compound, symmetry, case, functional, remark, result
Mo(CH2CHCH2)Cp(CO)2 adsorbed on Mo(110) precovered with 9.1 O per nm², -, slab area 1.75 × 10⁻¹⁴ cm² per cell, rev-vdW-DF2, this method missed its lab check on clean surfaces, adsorption energy (negative values indicate binding) -3.39 eV
gas-phase dissociation AsH(NEt2)2 → AsH(NEt2) + NEt2, -, -, PBE0-D3(BJ)//ωB97X-D3(BJ), not checked against measurements, bond dissociation energy at 0 K 2.09 eV
the reaction Ni(CH2CHCH2)(Cp)* → Ni(CH2CCH2)(Cp)* + H* on Ni-terminated δ-Ni2Si(100) (axes b < a < c) precovered with 1.9 CH2CHCH2 per nm², -, 1.05 nm² cell, r²SCAN+rVV10//rev-vdW-DF2, "the same calculation in rev-vdW-DF2 missed its lab check on clean surfaces' barriers; the layer rearranges into a higher form than its reference, and a lower one may exist; close to its periodic image, so may depend on the cell's size; DFT didn't follow the whole path; it binds differently on the clean surface", "transition-state destabilisation relative to the clean surface, both energies referenced to the gas (positive = less stable) 0.97 eV"
acetic acid adsorbed on bare 4H-SiC(11-20), -, "coverage 0.93 per nm², reacted: split into C2H3O2 (on C and Si) and H (on C), 1 O-H bond opened", r²SCAN+rVV10, this method missed its lab check; other products may be lower, reactive adsorption energy from the gas (negative if exothermic) -5.38 eV
titanium aluminide (TiAl), P4/mmm, "L10, [001] uniaxial tension superposed on 2 GPa hydrostatic tension, other stresses relaxed, stress and strain zeroed at the hydrostatic state", r²SCAN, past the first instability in r2SCAN, d_min(Ti–Al) at peak stress (neighbor pairs of the unstrained lattice) 3.35 Å; maximum Ti–Al bond length at peak stress (bonds as defined in the unstrained crystal) 3.35 Å; shortest interatomic distance d(Ti–Ti) at the highest stress for pairs that were neighbours before straining 2.68 Å; length of the longest original Ti–Ti bond at the stress maximum 2.68 Å; shortest interatomic distance d(Al–Al) at the highest stress for pairs that were neighbours before straining 2.68 Å; length of the longest original Al–Al bond at the stress maximum 2.68 Å
"thermal ALD of HfSi on Si-terminated HfSi(210) (axes b < c < a) from HfCp2Cl2, then SiCl4, then H2", -, "doses: 10 Pa for 2 s then 100 Pa for 10 s then 100 Pa for 10 s, with 5 s purges", a mean-field microkinetic model on optB88-vdW//rev-vdW-DF2 (worse than guessing on published processes), "this model missed its lab check; the model has no sink for the precursor's carbon, so any that stays limits growth; some by-products' volatility is assumed; no growth of HfSi, with solid SiC favoured; that may be false, as this functional puts deposition too far uphill", net growth per cycle (GPC) of Hf at 300 °C 0.00 atoms/nm²; net growth per cycle (GPC) of Si at 300 °C 0.00 atoms/nm²
SiH₃/Rh(211) precovered with hfac at a density of 1.7 nm⁻², -, "1.78 nm² cell, hfac: hexafluoroacetylacetonate", rev-vdW-DF2, an adsorbed state may be short-lived; the layer has a lower arrangement that the search missed; the search may have missed a lower arrangement of the layer, net adsorbate charge (Bader partitioning of the electron density) 0.70 e; ΔWF on adsorption -0.06 eV; highest adsorbate normal-mode frequency (harmonic approximation) 2167 1/cm
diffusion of the pair of substitutional S and a vacancy on Al sites along the Σ3 (112)[1-10] symmetric tilt grain boundary in L12 Al3Sc, -, -, GGA-PBEsol, not checked against measurements, E_seg relative to the same defect in bulk Al₃Sc (negative = bound) -1.69 eV
"Ho-doped m-HfO₂ (P21/c), 12.5 cat% Ho, with 3.12% compensating O vacancies", -, "zero external stress, random alloy modelled by one Hf₂₈Ho₄O₆₂ SQS", HSE06 on r²SCAN+rVV10 geometries, not checked against measurements; 4f levels left out, "highest occupied energy level vs. that of the polar Pca2_1 polymorph, aligned on the anions -0.02 eV; conduction-band-minimum shift from the polar Pca21 phase's value, anion-aligned -0.13 eV"
m-phase ZrO₂ (P21/c) with a tin content of 6.25% of all cations, -, "in-plane cell vectors of the polar phase's (001) plane scaled by -2% biaxial strain, own orientation of lowest energy, one special quasi-random Zr₃₀Sn₂O₆₄ cell", DFT-LDA, not checked against measurements, "⟨ε^S⟩, static relative permittivity 18.5; ε_⊥ at constant strain (long axis ∥ film normal, twofold axis in the film plane) 15.7; ε_∞ (mean) 5.30; lowest principal static dielectric constant at constant strain 15.5; middle eigenvalue of the static dielectric tensor at fixed strain 19.3; maximum principal value of the clamped static dielectric tensor (constant strain) 20.6"
Re, P63/mmc, "free-standing 2.23 nm thick (0001) film, 10 atomic layers, 300 K, current along [1-100]", PBEsol + non-self-consistent spin-orbit coupling on rescaled r²SCAN geometries, not checked against measurements, conductance per unit width in the ballistic limit (Fermi energy shifted by -0.2 eV) 33.3 G₀/nm; conductance per unit width in the ballistic limit (Fermi energy shifted by -0.1 eV) 31.8 G₀/nm; conductance per unit width in the ballistic limit (Fermi energy shifted by +0.1 eV) 26.8 G₀/nm; conductance per unit width in the ballistic limit (Fermi energy shifted by +0.2 eV) 26.0 G₀/nm
gaseous SnCl3(OSiMe3), -, name: trichloro(trimethylsiloxo)tin, binary-encounter-Bethe (BEB) theory on Hartree-Fock orbitals with an ωB97M-V threshold, this method missed its lab check, peak total electron-impact ionisation cross-section 24.4 Å²
an O vacancy in amorphous In-Ti oxide (In:Ti = 5:1), -, mean over sites, HISS, "a learned potential made the glass; leaves out levels buried in the valence band, so may be too shallow; some of its traps are shallow in r2SCAN, and may ionise in a larger cell", "occupied KS defect level relative to the CBM, charge state 0 -1.58 eV"
GaP (space group F-43m) doped with 7.7×10²⁰ cm⁻³ Si occupying 3.12% of the Ga sublattice, -, "periodic charge-neutral doping, pristine r2SCAN lattice constants, SOC not included", LAK on r²SCAN geometries, not checked against measurements; the sampled k-points may miss some valleys, "Fermi level referenced to the CBM in the charged, jellium-compensated undoped cell with as many conduction electrons 0.211 eV"
rutile SnO2, P42/mnm, "Pt on Sn's site, charge +1, spin 1/2, about D2h symmetry, nucleus: Sn with 6 O at 2.06 to 2.08 Å, 3.2 Å from the atom with the most spin, mean of 2 alike", DD-PBE0 on HSE06 geometries, the isotropic part lacks core polarization, isotropic ¹¹⁹Sn hyperfine coupling constant A_iso 24.4 MHz; A_dip(¹¹⁹Sn) (A∥ = A_iso + 2A_dip) 0.35 MHz
indium phosphide (InP), -, "V_In-mediated Ca_In diffusion, path: the lowest for long-range travel, charge -4", r²SCAN, the pair may not be bound; a rival form or path lies close; this method missed its lab check, "lowest principal value of the elastic dipole difference, saddle point minus orientation-averaged ground state (positive = expansive) -7.9 eV; intermediate principal component of the activation elastic dipole, saddle point minus orientation-averaged ground state (positive if it expands the crystal) -0.1 eV; max. principal value of the migration dipole tensor, transition state minus orientational average of the ground state (> 0 for expansion) 2.3 eV"